Simulation summary

compound, symmetry, system, method, work function [eV]
CePd2As2, No. 139, (105) facet, r2SCAN, 3.55
Fe5Co2, No. 166, (10-14) facet, r2SCAN, 4.12
Zr3Ta2Ga3, No. 193, (10-11) facet, r2SCAN+rVV10, 3.69
V5Se2, No. 139, (001) facet, r2SCAN+rVV10, 4.26
Cs3Au2, Pnma, (001) surface, r2SCAN, 1.80
Ti6Ga2C, P-3m1, (10-10) surface, r2SCAN, 4.21
Y5Ir3, P4/ncc, (211) surface, r2SCAN, 3.06
La3ZnO, No. 63, (150) facet, r2SCAN+rVV10, 2.82